First-principles data

| Compound | Functional | ZPL position [eV] | Total Huang–Rhys factor S | Stark dipole Δμ_z [D] |
|---|---|---|---|---|
| VV⁰ in 3C-SiC with side C+C+C at (+0.8, +0.8, 0)% strain | r²SCAN | 1.108 | 4.76 | -14.4 |